formula	space group	functional	remark	lowest optical phonon at the zone centre (negative if imaginary) [cm⁻¹]
Na3Tl2Br5	C2/m	PBEsol	-	28.02
Nb4AuSiC2	P-6m2	MACE-MPA-0 (machine-learned potential)	-	62.59
Ba₃FeSb₂O₆	#164	PBEsol	not the ground state	87.31
Zr₆CN₂	#162	MACE-MPA-0 (machine-learned potential)	-	124.2
Ti₂IrSi₂	#127	SevenNet-0 (machine-learned potential)	-	43.30
YAgOSe	R-3m	SevenNet-l3i5 (machine-learned potential)	-	63.30
Hf₂Fe₃Sn	#194	PBEsol	-	59.56
BaAgAsTe₃	#11	PBEsol	-	28.75
Mg4IrPdIn2	P-6m2	MACE-MPA-0 (machine-learned potential)	-	51.96
TiIr₃	#194	PBEsol	-	99.84
RhCu	#141	SevenNet-l3i5 (machine-learned potential)	-	98.04
AgCuNiSn	#166	PBEsol	-	55.38
Ra2CaWO6	Fm-3m	PET-MAD-S 1.6 (machine-learned potential)	-	-169.0
CaIrGa₄	#51	PBEsol	-	53.92
Mn4Co3Ni	P4/mmm	PBEsol	-	111.9
Fe₃Co₃Pt₂Ni₂	#99	PBEsol	-	68.56
Ti₃NSe	#63	SevenNet-0 (machine-learned potential)	-	86.51
Au₄InSn₂	#55	PBEsol	-	25.50
LaIrAs₂	#166	PBEsol	-	101.8
ScAu₈Ga₂	#12	PET-OMat-S (machine-learned potential)	-	29.37
Mg₃Y₃CuZn₂	#189	PET-OMat-S (machine-learned potential)	-	81.53
CdZn₄S₂Se₃	#44	PBEsol	-	43.58
Ba₈La	#139	PBEsol	-	42.32
Zr5C2N3	I4/mmm	PBEsol	-	120.8